[r²SCAN] Sn4Ge3Si5 [Pmm2, #25], neutral Ge monovacancy (site 2 of 3), 24-atom host supercell: average displacement of first-nearest-neighbor atoms away from the defect site = -0.477 Å, largest host-atom relaxation distance = 1.957 Å
[r2SCAN+rVV10] Al2Ni3PdHf2 [P3m1, #156]: density of states within about 0.4 eV of the Fermi energy = 0.525 states/eV per atom
[PBEsol] Sc2C [P-3m1], N substituting for C, 1 in 9: energy of substitution = -2.72 eV
[SG4] half-Heusler RuZrSb, Pb substituting for Sb, 1 out of 8: energy of substitution = 1.68 eV
[HSE06] Rh2AgIr4 [Amm2, #38] (remark: doubtful: it includes the strain energy of another functional's geometry): E_form = 0.21 eV per atom
[HSE06] ordered GaP0.4Sb0.6(11-20) [R3m, #160], film thickness 4.1 Å: electron affinity = 3.55 eV
[PBEsol] SnTi2(001) [Cmcm, #63], film thickness 4.4 Å: surface energy per unit area = 1.72 J m-2
[r2SCAN+D3(BJ)] TeSe2 [R-3m], sheet, 1 layer: energy of cleavage = 0.32 J m-2